DFT results

[r2SCAN] InGaZnO4 (R3m) with Te on 11.1% of the Ga sites (1.4×10²¹ cm⁻³), crystal with Ga and Zn in separate layers, periodic array of neutral dopants, at the undoped r2SCAN lattice, site symmetry m, no spin-orbit coupling (remark: not checked against measurements; another form is close in energy, and other methods may prefer it): mean energy of the majority-spin Te p level in the conduction band (above the valence band edge) = 4.49 eV, bottom of the majority-spin Te p level in the conduction band (above the valence band edge) = 4.36 eV, top of the majority-spin Te p level in the conduction band (above the valence band edge) = 4.72 eV, filling of the majority-spin Te p level in the conduction band = 0.0 %, share on Te of the majority-spin Te p level in the conduction band = 36 %